1. Ti substituting for Al at the Σ3 (111)[1-10] symmetric tilt grain boundary in CsCl-type RuAl, substituting on the most open Al site, one solute atom per 0.62 nm²: r²SCAN (remark: not checked against measurements) segregation energy from a substitutional site in bulk RuAl (negative if bound) 0.47 eV
2. S occupying Ru sites at the coincidence-lattice interface of RuAl(110) against Ti-terminated TiN(111), substituting on the most compressed Ru site, one solute atom per 1.64 nm², matched at 13:21 surface cells, rotated by 11.3°, TiN strained by 1.7% and -1.2%: r²SCAN (remark: not checked against measurements; an idealized interface, with no sites tried inside the TiN) segregation energy from a substitutional site in bulk RuAl (negative if bound) -0.36 eV
3. Ru occupying Al sites at the coincidence-lattice interface of RuAl(110) against Ta-terminated TaN(0001) (WC structure), substituting on the most compressed Al site, one antisite atom per 1.51 nm², matched at 6:10 surface cells, rotated by 24.7°, TaN strained by 1.6% and -0.5%: r²SCAN (remark: not checked against measurements; an idealized interface, with no sites tried inside the TaN) segregation energy from a substitutional site in bulk RuAl (negative if bound) 0.10 eV
4. Mn substituting for Ru at the metastable form of the coincidence interface of RuAl(110) with O-terminated α-quartz SiO2(0001), substituting on the most compressed Ru site, one solute atom per 1.26 nm², matched at 10:6 surface cells, rotated by 0°, SiO2 strained by 1.1% and -1%: r²SCAN (remark: not checked against measurements; an idealized interface, with no sites tried inside the SiO2; the partner has distorted; the clean interface may be only metastable; the host has moments that may be an artifact; the interface was relaxed in a higher electronic state) segregation energy from a substitutional site in bulk RuAl (negative if bound) 0.22 eV